| Compound | Space group | Case | Functional | Result |
|---|---|---|---|---|
| Sr3Fe2CuO8 | Pmmm | - | CHGNet 0.3.0 (machine-learned potential) | min. optical phonon freq. at Γ (imag. as negative) -154.2 cm⁻¹ |
| MnAuSe₄ | P2/m, no. 10 | ↑↑↓ spin order | HSE12s | largest atomic spin magnetic moment 4.032 Bohr magnetons |
| BaGa₂Se₄ | Cccm, no. 66 | +1.5% (010) biaxial strain | DD-r²SCANH | calculated smallest direct gap 3.459 eV |
| Pb4SbAsBr2 | I-4m2 | +4.5% biaxial strain in the (001) plane, other dimensions held | r2SCAN | average nearest-neighbor distance ⟨dNN⟩ 3.027 Å; minimum first-shell distance around As 2.827 Å; first-shell As bond distance (max.) 3.320 Å |
| LaMn₂SiGeC | P4mm, no. 99 | - | r²SCAN+SOC | calculated band-gap energy 0.00 eV |
| Mg₂Zr₂Mn | I4/mmm, no. 139 | -1% strain applied along the [110] axis | PBEsol+DMFT | calculated band-gap energy 0.00 eV |
| Hf₅In₃ | Cmmm, no. 65 | - | PBEsol | unit-cell edge length a 8.648 Å; b-axis lattice constant 8.912 Å; unit-cell parameter c 4.365 Å; crystal density 12.21 g cm⁻³; average nearest-neighbor distance ⟨dNN⟩ 3.049 Å |
| KTlO | C2/m, no. 12 | -3.6% strain applied along the [010] axis | GW (G0W0 from HSE06) | calculated band-gap energy 2.38 eV |